* tetragonal FePd2Ag in P4/mmm: PBEsol+SOC N(E) within ~0.2 eV of E_F 0.721 states/eV per atom, maximum local spin moment 2.969 μ_B, maximum absolute site-resolved orbital moment m_orb 0.066 μ_B
* orthorhombic AuNi2Sn2 in Pmma: LDA N(E) within ~0.2 eV of E_F 0.428 states/eV per atom